Calculated properties

Task: estimate the r²SCAN+rVV10 result for atomic Cl adsorbed on Ir(111), with a quarter layer of O in fcc hollows (2×2) (coverage 0.98 per nm²).
Answer: net Bader charge on the adsorbate -0.39 e, work function change on adsorption 0.29 eV and magnitude of the adsorbate's Hirshfeld spin moment 0.00 μB

Q: What does r²SCAN+rVV10 give for wurtzite-structure AlN with 33.3% of its cation sites occupied by In ((0001) film at -1% biaxial strain, one quasi-random Al32In16N48 cell, single domain) (remark: not checked against measurements)?
A: The piezoelectric constant e33 is 1.15 C/m², the piezoelectric constant e31 is -0.66 C/m², the piezoelectric constant e15 is -0.46 C/m² and the piezoelectric constant e31,f of a clamped film is -1.01 C/m².

Task: estimate the r²SCAN+rVV10 result for a Si atom (bonded to 3 Ru of the surface) of intact adsorbed SiH3 on uncovered (0001) face of ruthenium (coverage 0.99 per nm²) (remark: at best metastable, as a reacted form is lower).
Answer: shortest bond length Si-Ru (to the surface) 2.41 Å, longest bond length Si-Ru (to the surface) 2.42 Å and height above the adsorbate-free surface's top heavy atom 1.8 Å

Q: What does RPBE//rev-vdW-DF2 give for CH3C adsorbed on W(110) (1.14 nm² cell) (remark: the surface itself rearranges; a forced packing, past saturation)?
A: The mean formation energy per adsorbate (14.1 per nm², against CH4(g) and H2(g)) is 3.78 eV.

Task: estimate the PBEsol on HSE06 geometries result for substitutional Fe on the Si site (Fe_Si) in α-quartz O2Si (charge +1, spin 3/2, about C2 symmetry, nucleus: Si with 4 O at 1.59 to 1.66 Å, 3.21 Å from the atom with the most spin, mean of 2 alike) (remark: the isotropic part lacks core polarization).
Answer: isotropic ²⁹Si hyperfine coupling a -12.5 MHz and axial ²⁹Si hyperfine coupling b (A∥ = a + 2b) -1.42 MHz

Q: What does r²SCAN + transition-state theory with a kT/h prefactor give for an N DB with three Ga back bonds near the Al2O3/(0001) GaN interface (1.1 Å into the GaN from interface 2, the N face, (000-1), of GaN against Al2O3, total charge 0, reaction: N-H + H′2 → N-H′ + HH′) (remark: one path at one site in one model; not checked against measurements)?
A: The log10 of the zero-point-corrected forward rate per second (at 125 °C) is -9.4, the log10 of the zero-point-corrected forward rate per second (at 400 °C) is -0.1, the log10 of the zero-point-corrected reverse rate per second (at 125 °C) is -9.4 and the log10 of the zero-point-corrected reverse rate per second (at 400 °C) is -0.1.

Task: estimate the r²SCAN+rVV10 result for HfO2 in the tetragonal P42/nmc structure with Gd replacing 12.5% of the cations, charge-balanced by vacancies on 3.12% of the O sites (clamped to the polar phase's (111) plane at +2% biaxial strain, in its own lowest orientation, one quasi-random Hf28Gd4O62 cell) (remark: not checked against measurements; the tetragonal cell is distorted, and is tetragonal only on average).
Answer: shortest edge of the pseudocubic cell 5.159 Å, middle edge of the pseudocubic cell 5.159 Å and longest edge of the pseudocubic cell 5.168 Å

Q: What does PBEsol ΔSCF on r²SCAN+rVV10 geometries give for a C atom (bonded to O and Ru, and to 2 Mo of the surface) of intact adsorbed RuCpEt(CO)2 on p(2×1)-O/Mo(110) (0.5 ML, threefold hollow) (coverage 0.89 per nm²) (remark: not checked against measurements)?
A: The core-level C 1s binding-energy shift (relative to C bonded to O and Ru in gaseous RuCpEt(CO)2, after adding the adsorbate-free surface's work function) is -1.93 eV.

Task: estimate the DFT (PBEsol) result for Co_Cu at the 60° 1/2⟨110⟩ dislocation in cubic Cu (Fm-3m, cubic) (Burgers vector 1/2⟨110⟩, line along ⟨110⟩, glide plane (111), one defect per 7.6 Å of line).
Answer: distance from Co to its nearest atom (in the bulk) 2.5 Å, Löwdin charge of Co (in the bulk) -0.03 e and Hirshfeld moment of Co (in the bulk) 1.04 μB

Q: What does scalar-relativistic MP2 give for the isolated neutral Ca–Fe diatomic system (lowest electronic state found, head-on collision, by centre-of-mass energy) (remark: not checked against measurements)?
A: The distance of closest approach (at 100 eV) is 0.889 Å, the distance of closest approach (at 300 eV) is 0.691 Å, the distance of closest approach (at 1000 eV) is 0.4987 Å and the distance of closest approach (at 3000 eV) is 0.333 Å.

Task: estimate the scalar-relativistic ωB97M-V result for an isolated pair of neutral Mo and Lu atoms (lowest electronic state found, classical scattering by the repulsive part of the potential, by centre-of-mass energy) (remark: not checked against measurements).
Answer: momentum-transfer cross section (at 100 eV) 4.71 Å², momentum-transfer cross section (at 300 eV) 3.14 Å², momentum-transfer cross section (at 1000 eV) 1.85 Å² and momentum-transfer cross section (at 3000 eV) 1.04 Å²

Task: estimate the HSE06 hybrid DFT result for anti-Th3P4-type La4Sb3 (r2SCAN structure) (remark: without dispersion, so weakly bound layers or chains may lie too far apart).
Answer: product ρλ of resistivity and mean free path (constant mean free path) 25.4 ×10⁻¹⁶ Ω m²

Q: What does HSE06 on r²SCAN geometries give for an O atom (bonded to 1 In, 1 Ga and 2 Zn; 2.71 Å from the defect) at an O vacancy holding one H (charge -1; as H on metal; the missing O was bonded to 1 Ga and 2 Zn; nearest metals Ga at 1.8 Å, Zn at 2.1 Å, In at 2.5 Å, Zn at 3.0 Å and Zn at 3.4 Å) in amorphous InGaZnO4 (remark: such values missed their lab check; a learned potential made the glass; metals trap two of the electrons, and in HSE06 such forms are almost never as stable as charge +1; includes a lasting rearrangement of the glass)?
A: The quadrupole coupling C_Q of ¹⁷O is 1.91 MHz.

Q: What does ωB97X-D3(BJ) give for gaseous Ta(O)H(OiPr)2 (name: hydridodiisopropoxooxotantalum)?
A: The Hirshfeld charge on the Ta atom is 0.76 e, the Hirshfeld charge on the lone O on the central Ta is -0.42 e, the Hirshfeld charge on the lone H on the central Ta is -0.14 e and the Hirshfeld charge on each isopropoxo ligand is -0.10 e.

Q: What does B2GP-PLYP-D3(BJ)//ωB97X-D3(BJ) give for the gas-phase dissociative ionization e⁻ + Mo(MeCp)2 → Mo(MeCp) + MeCp⁺ + 2 e⁻ (remark: not checked against measurements; a ground state's spin is unsure)?
A: The thermochemical threshold energy at 0 K is 13.66 eV.

Q: What does rev-vdW-DF2 give for Sc_Co in CoSi2(111) (Si-terminated, site depth 3.8 Å) (Sc relaxes off the site) (remark: a host atom moved far off its site)?
A: The height of Sc above the clean surface's top atoms is -2.94 Å, the displacement of Sc from the lattice site is 0.84 Å, the distance from Sc to the nearest Si is 2.52 Å, the Bader charge of Sc is 1.28 e and the largest displacement of a host atom is 1.21 Å.

Task: estimate the HSE06+rVV10 on r²SCAN+rVV10 geometries result for one lithium atom on free-standing monolayer 1H-MoS2 with a vacancy of one molybdenum and all its six sulfur neighbours (where it lands, in a periodic sheet of 74 atoms).
Answer: highest filled level relative to the vacuum (on the atom's side) -5.94 eV and lowest empty level relative to the vacuum (on the atom's side) -5.25 eV

Task: estimate the transition-state theory on rev-vdW-DF2//r²SCAN+rVV10 result for the reaction N-H* + Hf(NMe2)4 → N-Hf(NMe2)3* + HNMe2 (Hf(NMe2)4 = tetrakis(dimethylamido)hafnium) at a full inhibitor layer of CF3COOH (bound by CF3COOH + NH2* → C2O2F3* + NH3; 3.4 per nm²) on amorphous Si3N4 with surface densities of 4.3 NH2 and 4.3 NH per nm² (1.16 nm² cell, gas at 10 Pa) (remark: not checked against measurements; its edge-sharing tetrahedra may be unusually reactive; one patch of a glass that a learned potential made; the slab has a lower form; with estimated vibrations).
Answer: log10 of the net rate per site in s⁻¹, ignoring competing reactions (150 °C) -18.9, log10 of the net rate per site in s⁻¹, ignoring competing reactions (250 °C) -16.5 and log10 of the net rate per site in s⁻¹, ignoring competing reactions (350 °C) -14.9

Task: estimate the DFT (PBEsol) result for Ru at the coincidence interface of Cu(111) with cubic (3C) SiC(111) terminated by Si (one solute atom per 0.72 nm², matched at 13:9 surface cells, rotated by 13.9°, SiC strained by -1.4% and -1.4%) (remark: the same calculation in r2SCAN missed its lab check; an idealized interface, with no sites tried inside the SiC; the conductor would break within itself first; includes a transfer of charge that parted faces wouldn't have).
Answer: Rice-Wang change in the work of separation per solute atom (negative if embrittling) (solute on the SiC fracture surface) 0.06 eV

Task: estimate the PBEsol + Boltzmann transport with a constant mean free path result for orthorhombic GaLaPt (Pnma, orthorhombic) (r2SCAN structure, axes b < a < c) (remark: the same calculation in r2SCAN missed its lab check; the mean Hall coefficient's sign depends on the scattering that is assumed).
Answer: ordinary weak-field Hall coefficient at 295 K (negative if electron-like) (field along a) -0.501 ×10⁻¹⁰ m³/C, ordinary weak-field Hall coefficient at 295 K (negative if electron-like) (field along b) -1.36 ×10⁻¹⁰ m³/C, ordinary weak-field Hall coefficient at 295 K (negative if electron-like) (field along c) 0.087 ×10⁻¹⁰ m³/C and ordinary weak-field Hall coefficient at 295 K (negative if electron-like) (averaged over directions) -0.592 ×10⁻¹⁰ m³/C

Task: estimate the PBE0-D3(BJ)//ωB97X-D3(BJ) result for the gas-phase ion-pair formation e⁻ + YEtCl2 → YEtCl⁺ (rearranged) + Cl⁻ + e⁻ (remark: not checked against measurements).
Answer: thermochemical threshold energy at 0 K 7.64 eV

Q: What does HSE06 hybrid DFT give for an O vacancy close to the interface of a HfO2/SiO2 gate stack on Si0.75Ge0.25(001) biaxially strained to match Si (2.6 Å into the amorphous SiO2 from interface 1, the upper (001) face of Si0.75Ge0.25 against SiO2, total charge 0, reaction: among the atoms of Si-Si + H2, a step that breaks H-H and forms Hf-O, Si-H and Si-H) (remark: one path at one site in one model; a more direct path may be much lower; the reactants have a lower arrangement; not checked against measurements)?
A: The forward barrier is 1.49 eV.

Q: What does RPBE//rev-vdW-DF2 give for the reaction Rh(acac)2* + H* → Rh(acac)* + Hacac* on Al/Rh-terminated RhAl(110) (Hacac: acetylacetone (enol), acac: acetylacetonate) (remark: the barrier may be far too high, as the path may not begin at the reactant's lowest pose; only an estimate, as no saddle converged)?
A: The activation barrier from the separately adsorbed reactants is 1.11 eV.

Task: estimate the one-shot HSE06 on r²SCAN+rVV10 orbitals and geometries result for an unsupported (101) nanosheet comprising 8 cationic layers of orthorhombic Pca21-Hf0.5Zr0.5O2 (polar axis c, Hf and Zr in alternate planes, with 4 H2O taken up on each face per 37 Å² cell) (remark: not checked against measurements; it may have no barrier to the lower form; some molecules are loosely bound and turn easily; sensitive to the arrangement of H; only metastable; the k-mesh can miss a band edge).
Answer: ionisation energy (polarization's positive face) 4.52 eV and ionisation energy (polarization's negative face) 6.76 eV

Q: What does TASK on r²SCAN geometries give for O-site-doped ZnO (P63mc, [F]/([F]+[O]) = 2.78%, N_F = 1.2×10²¹ cm⁻³) (periodic array of neutral dopants, at the undoped r2SCAN lattice, no spin-orbit coupling) (remark: not checked against measurements)?
A: The band velocity relative to the undoped band's (corrected for the array's band folding, at the Fermi surface) is 0.99, the spectral weight kept by the unfolded band (at the Fermi surface) is 99 %, the share of the band on F (at the Fermi surface) is 0.8 % and the share of the band on the replaced atom before doping (at the Fermi surface) is 1.5 %.

Q: What does rev-vdW-DF2 give for SiH3I adsorbed on the Si-terminated HfSi(210) surface (b < c < a) (remark: this method missed its lab check on binding energies; some starts fell apart, so it may be short-lived)?
A: The harmonic free energy of adsorption at 10 Pa (200 °C) is -0.72 eV, the harmonic free energy of adsorption at 10 Pa (300 °C) is -0.46 eV and the harmonic free energy of adsorption at 10 Pa (400 °C) is -0.21 eV.

Task: estimate the DFT (PBEsol) result for O atoms randomly occupying interstitial sites in orthorhombic NiSi (Pnma, orthorhombic) (6.2 per 100 lattice sites) (remark: a cell changed shape, which a film might not allow; not fully relaxed).
Answer: root-mean-square displacement of the atoms from their lattice sites 0.21 Å, largest principal strain against the perfect crystal at equal volume (in any cell, uncertain by up to 2 points) 5.3 %, mean number of Si neighbors of an interstitial 1.8 and mean number of Ni neighbors of an interstitial 2.9

Task: estimate the r2SCAN meta-GGA result for an O atom (bonded to 3 Ga; 3.70 Å from the defect) at interstitial H (charge -1; as a hydroxyl; nearest metals In at 2.6 Å, Ga at 2.6 Å, In at 2.8 Å, In at 2.8 Å and In at 3.1 Å) in amorphous oxide of In and Ga in the atomic ratio 3:1 (remark: such values missed their lab check; a learned potential made the glass; it may ionize in a larger cell; metals trap two of the electrons, and in HSE06 such forms are almost never as stable as charge +1; includes a lasting rearrangement of the glass).
Answer: quadrupole coupling C_Q of ¹⁷O 4.85 MHz and field-gradient asymmetry η 0.41

Q: What does r2SCAN meta-GGA give for Cl at the Rh(111)/β-Si3N4(0001) coincidence interface (substituting for Rh 0.3 Å from the interface plane, one solute atom per 1.56 nm², matched at 25:3 surface cells, rotated by 30°, Si3N4 strained by 2% and 2%) (remark: not checked against measurements; an idealized interface, with no sites tried inside the Si3N4)?
A: The segregation energy from a substitutional site in bulk Rh (negative if bound) is -1.94 eV.

Task: estimate the PBEsol (partly with r²SCAN force constants) + T-matrix and Boltzmann transport result for interstitial H in 3C-SiC (F-43m) (charge -1, no free-carrier scattering, 1e20 defects/cm³) (remark: the same calculation in r2SCAN missed its lab check on dopants that give free carriers; the defect's scattering is probably a little low).
Answer: mean phonon-defect scattering rate from the force-constant change alone (2 THz) 0.077 ns⁻¹, mean phonon-defect scattering rate from the force-constant change alone (3 THz) 0.43 ns⁻¹, mean phonon-defect scattering rate from the force-constant change alone (4 THz) 1.6 ns⁻¹, mean phonon-defect scattering rate from the force-constant change alone (6 THz) 24 ns⁻¹, mean phonon-defect scattering rate from the force-constant change alone (8 THz) 100 ns⁻¹ and mean phonon-defect scattering rate from the force-constant change alone (12 THz) 25 ns⁻¹

Q: What does ωB97M-V//ωB97X-D3(BJ) give for the gas-phase fragmentation of TaO⁺ to O⁺ and neutral Ta (remark: not checked against measurements; includes a large, rough spin-orbit shift; an atom's spin-orbit lowering may be too small)?
A: The dissociation energy at 0 K is 13.39 eV.

Task: estimate the r²SCAN+rVV10 on rev-vdW-DF2 geometries result for an ordered monolayer of the alcohol C12H26O (R-OH → RO* + H*, R = dodecyl, H* on a surface anion) on bare Cu2O(111) (remark: not checked against measurements; a non-stoichiometric surface may be more stable; a small difference, which magnifies errors; at one density or more, not every molecule is bonded to the surface; at one density or more, protons moved, so the layer isn't quite the equation's product; at one density or more, includes a rearrangement of the surface).
Answer: reaction energy per added molecule (on going from 3.23 to 4.84 per nm², negative if favourable) -1.9 eV